[SevenNet-0 (machine-learned potential)] Ca₂LaNbO₆ in C2/m, no. 12 (remark: without LO-TO splitting): highest optical phonon frequency at Γ = 709 1/cm
[DFT-HSE06] Ba₃Mg₂Cu₂Bi₄ in P3̄m1, no. 164, +1% biaxial strain in the (0001) plane: computed bandgap = 0.5 eV
[DFT-r2SCAN] alpha-plumbic oxide: formation enthalpy = -1.0 eV atom⁻¹; vs experiment: formation enthalpy = -265.8 kJ/mol (α, 298 K)
[DFT-PBEsol] Y2O2Te in I4/mmm, -1% biaxial strain in the (110) plane: ε(0) = 21